Computed values

r2SCAN+rVV10 predicts that Ga2Se5 in C2 has a magnetic moment per atom of 0.00 μB per atom.
r²SCAN gives NaLaSiO4 in P2_1/c (spin polarisation off) a volume per atom of 13.1 Å^3/atom.
r²SCAN gives Sr2MgHfO5 in Ima2 a magnetic moment per atom of 0.00 μB per atom.
r²SCAN predicts that interstitial He in Zr3AsN3 in P-31m has a binding energy of a single interstitial He atom of -0.35 eV, a lattice volume expansion due to a single helium interstitial of 0.9 Å3 and a He-induced change in net cell magnetic moment (one atom added) of 0.00 μB.
r²SCAN gives BaCu4Ag in Cmmm a density of 7.76 g/cm³, an energy above the convex hull of competing phases of 91 meV/atom, a cohesion energy of 3.41 eV per atom and a total density of states (TDOS) at EF of 0.40 per eV per atom.
r2SCAN+rVV10 predicts that GdSc22AlTe12S24 in Pmm2 has a K0 of 56 GPa.
r²SCAN gives BaCa2Ru4Si4 in I4mm a volume per atom of 20.5 Å^3/atom.
GGA-PBEsol gives a (11-20)-oriented CuBe3AlO5 surface in P6_3mc a surface energy per unit area of 1.50 J/m2.
r²SCAN predicts that MnTi6C3O6 in P-31m has a shear modulus μ of 83 GPa and a tensile modulus of 210 GPa.
r²SCAN predicts that Cs2Ir5O10 in C2/m has a shear modulus μ of 45 GPa and a tensile modulus of 122 GPa.
GGA-PBEsol gives CsY4Ge5 in Cmcm a volume per atom of 27.0 Å^3/atom.
r2SCAN+rVV10 gives Ca4Bi9CdSbO30 in P3 a volume per atom of 14.3 Å^3/atom.
r²SCAN gives Mg3Au15Zn7In3 in R3 a magnetic moment per atom of 0.00 μB per atom.
r²SCAN gives a neutral Sc vacancy in Sc4Pt12B in Im-3m (Sc-rich) an E_form of 5.24 eV.
r²SCAN gives In2(CN2)3 in R-3c a density of 3.74 g/cm³, an energy above the convex hull of competing phases of -2 meV/atom and a cohesion energy of 5.16 eV per atom.
r²SCAN predicts that BaCa7Cu8N8 in I-4m2 has a magnetic moment per atom of 0.00 μB per atom.
r2SCAN, of the electrons alone, at long wavelengths gives HfSiO4 in I4_1/amd a refractive index of 1.925 and a birefringence of 0.052.
r²SCAN gives a (100)-oriented K2SrSnO4 surface in I-4 (remark: on (100), next to K, O and Sr) a r2SCAN activation energy for dissociation of adsorbed H2 of 0.09 eV, a TS energy for H2 bond scission calculated with the r2SCAN meta-GGA of -0.09 eV and an EFS(H2 dissociation, adjacent fragments, r²SCAN) of -0.27 eV.
r²SCAN predicts that Ag3MgAlSiO6 in P-6c2 has a density of 6.23 g/cm³, an energy above the convex hull of competing phases of 28 meV/atom and a cohesion energy of 4.98 eV per atom.
r²SCAN gives LiCa2Ni2 in R-3m a shear modulus μ of 13 GPa and a tensile modulus of 33 GPa.
r2SCAN+rVV10 gives Cs2MgBr2Cl2 in I4/mmm a heat of formation of -2.11 eV per atom.
r2SCAN+rVV10 gives BaNiC2 in P4/mmm a shear modulus μ of 24 GPa and a tensile modulus of 65 GPa.
r2SCAN+D4 predicts that Al5Ta24Se49 in Pm has a theoretical bandgap energy of 0.00 eV.
HSE gives Sr7BeMn16F48 in Cm a heat of formation of -3.23 eV per atom.
r²SCAN gives a (10-11)-oriented ZnS surface in R3m (remark: may be polar) a surface energy per unit area of 0.96 J/m2.
r²SCAN gives In4GaO6(PO4) in P-1 a density of 5.84 g/cm³, an energy above the convex hull of competing phases of 52 meV/atom and a cohesion energy of 4.75 eV per atom.
r²SCAN gives TaV4W17PbAs in I4mm a volume per atom of 16.3 Å^3/atom.
r2SCAN+rVV10 predicts that KNaMgSnSe4 in P422 has a volume per atom of 25.9 Å^3/atom.
r2SCAN+rVV10 predicts that BaB2O4 in C2/c has a magnetic moment per atom of 0.00 μB per atom.
r²SCAN predicts that Mg4TiO5 in I4/mmm has a density of 3.92 g/cm³, an energy above the convex hull of competing phases of 108 meV/atom, a cohesion energy of 5.40 eV per atom and a total density of states (TDOS) at EF of 0.21 per eV per atom.
r²SCAN gives Al3O3(PO4) in C2 a heat of formation of -2.97 eV per atom.
HSE gives Rb2Zn2HfS5 in Cmcm a theoretical bandgap energy of 1.78 eV.